Al4Ca (space group I4/mmm), Ca on Al's site, site of multiplicity 4 and symmetry -4m2
functional: RPBE + dilute-defect thermodynamics
remark: not checked against measurements
apparent activation energy of defect formation at 300 °C in the perfectly stoichiometric compound: 2.66 eV
apparent defect formation energy at 300 °C, 0.2 at.% excess Al: 3.29 eV
apparent defect formation energy at 300 °C, 0.2 at.% excess Ca: -0.07 eV

AuAl₂ (gold dialuminide) (space group Fm3̄m), Au monovacancy (V_Au)
functional: PBEsol + dilute-defect thermodynamics
remark: the same calculation in r2SCAN missed its lab check on diffusion in compounds
apparent activation energy of defect formation at 300 °C in the perfectly stoichiometric compound: 1.95 eV
apparent defect formation energy at 300 °C, 0.2 at.% excess Al: 1.08 eV
apparent defect formation energy at 300 °C, 0.2 at.% excess Au: 2.85 eV

OsSi (osmium monosilicide) (space group Pm3̄m), Os antisite on the Si site (Os_Si)
functional: PBEsol + dilute-defect thermodynamics
remark: not checked against measurements; uses lower magnetic states in which it wasn't relaxed
apparent activation energy of defect formation at 300 °C in the perfectly stoichiometric compound: 3.97 eV
apparent defect formation energy at 300 °C, 0.2 at.% excess Os: 1.58 eV
apparent defect formation energy at 300 °C, 0.2 at.% excess Si: 6.35 eV

Al₆Re (space group Cmcm), Al monovacancy (V_Al), site symmetry ..m, mult. 8
functional: RPBE + dilute-defect thermodynamics
remark: the same calculation in r2SCAN missed its lab check on diffusion in compounds
apparent activation energy of defect formation at 300 °C in the perfectly stoichiometric compound: 2.06 eV
apparent defect formation energy at 300 °C, 0.2 at.% excess Al: 2.23 eV
apparent defect formation energy at 300 °C, 0.2 at.% excess Re: 1.80 eV

RuAl (ruthenium monoaluminide) (space group Pm3̄m), Ru self-interstitial (Ruᵢ), ruthenium split-interstitial pair centered on an ruthenium lattice site, approx. ⟨010⟩-oriented
functional: PBEsol + dilute-defect thermodynamics
remark: not checked against measurements; uses lower magnetic states in which it wasn't relaxed
apparent activation energy of defect formation at 300 °C in the perfectly stoichiometric compound: 5.49 eV
apparent defect formation energy at 300 °C, 0.2 at.% excess Al: 6.07 eV
apparent defect formation energy at 300 °C, 0.2 at.% excess Ru: 4.92 eV

Al5Mo (space group R-3c), Mo on Al's site, site of multiplicity 12 and symmetry 3.
functional: PBEsol + dilute-defect thermodynamics
remark: not checked against measurements
apparent activation energy of defect formation at 300 °C in the perfectly stoichiometric compound: 2.21 eV
apparent defect formation energy at 300 °C, 0.2 at.% excess Al: 3.11 eV
apparent defect formation energy at 300 °C, 0.2 at.% excess Mo: 0.00 eV

Al3Li (space group Pm-3m), Li on Al's site
functional: r²SCAN + dilute-defect thermodynamics
remark: not checked against measurements
apparent activation energy of defect formation at 300 °C in the perfectly stoichiometric compound: 0.28 eV
apparent defect formation energy at 300 °C, 0.2 at.% excess Al: 0.38 eV
apparent defect formation energy at 300 °C, 0.2 at.% excess Li: 0.17 eV

Re2Al (space group I4/mmm), Re vacancy
functional: RPBE + dilute-defect thermodynamics
remark: the same calculation in r2SCAN missed its lab check on diffusion in compounds
apparent activation energy of defect formation at 300 °C in the perfectly stoichiometric compound: 2.42 eV
apparent defect formation energy at 300 °C, 0.2 at.% excess Al: 1.98 eV
apparent defect formation energy at 300 °C, 0.2 at.% excess Re: 2.87 eV

RuSi (ruthenium monosilicide) (space group Pm3̄m), Si self-interstitial (Siᵢ), silicon split-interstitial pair centered on an silicon lattice site, approx. ⟨02-1⟩-oriented
functional: r²SCAN + dilute-defect thermodynamics
remark: not checked against measurements
apparent activation energy of defect formation at 300 °C in the perfectly stoichiometric compound: 6.45 eV
apparent defect formation energy at 300 °C, 0.2 at.% excess Ru: 6.90 eV
apparent defect formation energy at 300 °C, 0.2 at.% excess Si: 6.00 eV

Ni₂Al₃ (space group P3̄m1), Al self-interstitial (Alᵢ), non-split, open-site interstitial, lowest E_f of those found
functional: RPBE + dilute-defect thermodynamics
remark: not checked against measurements
apparent activation energy of defect formation at 300 °C in the perfectly stoichiometric compound: 0.59 eV
apparent defect formation energy at 300 °C, 0.2 at.% excess Al: 0.39 eV
apparent defect formation energy at 300 °C, 0.2 at.% excess Ni: 0.94 eV

TiSi2 (space group Fddd), interstitial Si, Si-Si dumbbell on Si's site, lowest such form found, with a the shortest axis and c the longest
functional: RPBE + dilute-defect thermodynamics
remark: not checked against measurements
apparent activation energy of defect formation at 300 °C in the perfectly stoichiometric compound: 2.32 eV
apparent defect formation energy at 300 °C, 0.2 at.% excess Si: 1.38 eV
apparent defect formation energy at 300 °C, 0.2 at.% excess Ti: 3.09 eV

Al₃Hf (space group I4/mmm), Hf monovacancy (V_Hf), D0_22 structure
functional: RPBE + dilute-defect thermodynamics
remark: the same calculation in r2SCAN missed its lab check on diffusion in compounds
apparent activation energy of defect formation at 300 °C in the perfectly stoichiometric compound: 1.82 eV
apparent defect formation energy at 300 °C, 0.2 at.% excess Al: 0.35 eV
apparent defect formation energy at 300 °C, 0.2 at.% excess Hf: 2.55 eV

Cu2Al3 (space group P-3m1), Al vacancy, site of multiplicity 1 and symmetry -3m.
functional: PBEsol + dilute-defect thermodynamics
remark: the same calculation in r2SCAN missed its lab check on diffusion in compounds
apparent activation energy of defect formation at 300 °C in the perfectly stoichiometric compound: 0.54 eV
apparent defect formation energy at 300 °C, 0.2 at.% excess Al: 0.56 eV
apparent defect formation energy at 300 °C, 0.2 at.% excess Cu: 0.52 eV

Pd₂Si (dipalladium silicide) (space group P6̄2m), Si self-interstitial (Siᵢ), silicon split-interstitial pair centered on an silicon lattice site, approx. ⟨001⟩-oriented
functional: PBEsol + dilute-defect thermodynamics
remark: not checked against measurements; the crystal distorts easily, so it may depend on the cell; may depend on the cell's size
apparent activation energy of defect formation at 300 °C in the perfectly stoichiometric compound: 0.80 eV
apparent defect formation energy at 300 °C, 0.2 at.% excess Pd: 1.98 eV
apparent defect formation energy at 300 °C, 0.2 at.% excess Si: 0.00 eV

HfSi₂ (hafnium disilicide) (space group Cmcm), Si antisite on the Hf site (Si_Hf)
functional: r²SCAN + dilute-defect thermodynamics
remark: not checked against measurements
apparent activation energy of defect formation at 300 °C in the perfectly stoichiometric compound: 1.72 eV
apparent defect formation energy at 300 °C, 0.2 at.% excess Hf: 3.61 eV
apparent defect formation energy at 300 °C, 0.2 at.% excess Si: 0.78 eV

CaSi₂ (calcium disilicide) (space group R3̄m), Ca antisite on the Si site (Ca_Si), site with 6 equivalent positions and 3m symmetry, lowest-energy form identified
functional: PBEsol + dilute-defect thermodynamics
remark: not checked against measurements
apparent activation energy of defect formation at 300 °C in the perfectly stoichiometric compound: 4.06 eV
apparent defect formation energy at 300 °C, 0.2 at.% excess Ca: 0.84 eV
apparent defect formation energy at 300 °C, 0.2 at.% excess Si: 5.34 eV

CuAl (space group C2/m), Cu self-interstitial (Cuᵢ), most stable open-site configuration found, dumbbells excluded, monoclinic angle β = 125°
functional: PBEsol + dilute-defect thermodynamics
remark: not checked against measurements
apparent activation energy of defect formation at 300 °C in the perfectly stoichiometric compound: 0.54 eV
apparent defect formation energy at 300 °C, 0.2 at.% excess Al: 0.83 eV
apparent defect formation energy at 300 °C, 0.2 at.% excess Cu: 0.34 eV

HfAl (space group Cmcm), Hf on Al's site paired with interstitial Al, lowest-energy configuration found
functional: PBEsol + dilute-defect thermodynamics
remark: not checked against measurements
apparent activation energy of defect formation at 300 °C in the perfectly stoichiometric compound: 3.78 eV
apparent defect formation energy at 300 °C, 0.2 at.% excess Al: 4.37 eV
apparent defect formation energy at 300 °C, 0.2 at.% excess Hf: 3.19 eV

CoSi (cobalt monosilicide) (space group P2₁3), Si monovacancy (V_Si)
functional: r²SCAN + dilute-defect thermodynamics
remark: this method missed its lab check on diffusion in compounds
apparent activation energy of defect formation at 300 °C in the perfectly stoichiometric compound: 1.37 eV
apparent defect formation energy at 300 °C, 0.2 at.% excess Co: 0.82 eV
apparent defect formation energy at 300 °C, 0.2 at.% excess Si: 2.47 eV

Ti₅Si₃ (pentatitanium trisilicide) (space group P6₃/mcm), Ti monovacancy (V_Ti), 6-fold site with site symmetry m2m
functional: RPBE + dilute-defect thermodynamics
remark: the same calculation in r2SCAN missed its lab check on diffusion in compounds
apparent activation energy of defect formation at 300 °C in the perfectly stoichiometric compound: 3.24 eV
apparent defect formation energy at 300 °C, 0.2 at.% excess Si: 2.36 eV
apparent defect formation energy at 300 °C, 0.2 at.% excess Ti: 3.79 eV

Mo₅Si₃ (pentamolybdenum trisilicide) (space group I4/mcm), Si monovacancy (V_Si), site of multiplicity 8 and site symmetry m.2m
functional: r²SCAN + dilute-defect thermodynamics
remark: this method missed its lab check on diffusion in compounds
apparent activation energy of defect formation at 300 °C in the perfectly stoichiometric compound: 2.12 eV
apparent defect formation energy at 300 °C, 0.2 at.% excess Mo: 1.41 eV
apparent defect formation energy at 300 °C, 0.2 at.% excess Si: 3.18 eV

TaSi₂ (tantalum disilicide) (space group P6₂22), Si antisite on the Ta site (Si_Ta)
functional: PBEsol + dilute-defect thermodynamics
remark: not checked against measurements
apparent activation energy of defect formation at 300 °C in the perfectly stoichiometric compound: 3.24 eV
apparent defect formation energy at 300 °C, 0.2 at.% excess Si: 0.06 eV
apparent defect formation energy at 300 °C, 0.2 at.% excess Ta: 6.44 eV

LuSi (lutetium monosilicide) (space group Cmcm), Si self-interstitial (Siᵢ), non-split, open-site interstitial, lowest E_f of those found
functional: RPBE + dilute-defect thermodynamics
remark: not checked against measurements
apparent activation energy of defect formation at 300 °C in the perfectly stoichiometric compound: 3.17 eV
apparent defect formation energy at 300 °C, 0.2 at.% excess Lu: 5.02 eV
apparent defect formation energy at 300 °C, 0.2 at.% excess Si: 1.94 eV

Ni₅Al₃ (space group Cmmm), Al on Ni's site paired with interstitial Ni, most stable such configuration identified, in the a < b setting
functional: PBEsol + dilute-defect thermodynamics
remark: not checked against measurements
apparent activation energy of defect formation at 300 °C in the perfectly stoichiometric compound: 3.94 eV
apparent defect formation energy at 300 °C, 0.2 at.% excess Al: 3.67 eV
apparent defect formation energy at 300 °C, 0.2 at.% excess Ni: 4.22 eV